{"compound": "Co1 Hf6 Si2", "space_group": "P-62m", "method": "r²SCAN", "ρλ along the worst axis [×10⁻¹⁶ Ω m²]": 27.3}
{"compound": "Sr2GaN", "space_group": "Pnma", "method": "r2SCAN+rVV10", "volume per atom [Å3/atom]": 24.1}
{"compound": "Ti3CoN", "space_group": "Cmcm", "method": "r²SCAN", "free-carrier plasma energy without interband screening [eV]": 2.47, "smallest principal value of unscreened ħω_p [eV]": 1.88, "lowest plasmon frequency [eV]": 13.96, "fraction of incident sunlight absorbed by an opaque specimen [%]": 44, "luminous transmittance T_lum for a 10 nm thin film [%]": 23, "hyperbolic window width [eV]": 0.00}
{"compound": "As1 Cu2 Fe1 O6", "space_group": "P1", "method": "r2SCAN+U", "stiffness coefficient c45 [GPa]": -0.4, "stiffness coefficient c46 [GPa]": 10.7, "stiffness coefficient c56 [GPa]": 13.1}